trigonal AuCu2InSn4 (space group P-3m1), (10-10)-oriented surface, 11.3 Å thin film by DFT (LDA) => work function φ 4.20 eV
VAu3 (space group P4/nmm) by DFT-PBEsol (remark: without LO-TO splitting) => maximum zone-center phonon frequency (no LO-TO splitting) 267 cm⁻¹
tetragonal ordered Ga0.4Al0.6N (space group I4/mmm), Zn-on-Al substitution (site 1 of 2), substitution level 1/15 by DFT-r2SCAN (remark: doubtful: the moment doesn't fit the electron count, so bands are partly filled on this k-mesh) => total magnetic moment per cell 0.704 μB, max. atomic spin moment m_s 0.059 μB
RhPdCu6 (space group P4/mmm), neutral Rh-on-Pd antisite, 32-atom cell by WC => density of states within about 0.4 eV of the Fermi energy 0.716 states/eV per atom
tetragonal VZn8 (space group I4/mmm) by DFT-HSE06 => calculated band gap E_g 0.00 eV
tetragonal ZrTi5C6 (space group P4/mmm), neutral Ti vacancy (site 2 of 3), 48-atom host supercell, chemical potentials taken from the elemental phases by DFT-PBEsol => E_form 9.18 eV
AgCrTe2 (space group R-3m), (11-20) surface, 7.9 Å film by DFT-PBEsol => magnetic moment 0.75 μB per atom
orthorhombic Hf2ZrCoCu2Al3 (space group Amm2) by DFT-PBEsol (remark: without LO-TO splitting) => maximum zone-center phonon frequency (no LO-TO splitting) 376 cm⁻¹
orthorhombic Hf6Co4Si3Ge3 (space group Amm2) by SOGGA => V/N 15.0 Å³ per atom
monoclinic Ca2NbN3 (space group C2/c), (001)-oriented surface, 10.5 Å thin film by DFT-r2SCAN => specific surface energy 1.46 J/m^2
monoclinic Zr8C2SO (space group C2/m) by DFT-HSE06 => calculated band gap E_g 0.00 eV
monoclinic Ti6C3SO (space group C2) by DFT-r2SCAN => density of states within about 0.4 eV of the Fermi energy 0.430 states/eV per atom, ΔH_mix relative to Ti6C3O2 (C2/m) and Ti6C3S2 (C2/m) 59.91 meV atom⁻¹
Y3Co2Al9 (space group Immm) by DFT-r2SCAN => unit-cell parameter a 4.254 Å, lattice constant b 9.621 Å, c-axis lattice parameter 12.10 Å
orthorhombic Mg2Cd3AgCu2 (space group C222) by SevenNet-l3i5 (machine-learned potential) => bulk modulus K 72 GPa
C40 MoSi2, Hf-on-Mo substitution, substitution level 1/9 by DFT-HSE06 => energy of substitution 0.62 eV
rhombohedral Nb3W (space group R-3m) by DFT-HSE06 => calculated band gap E_g 0.00 eV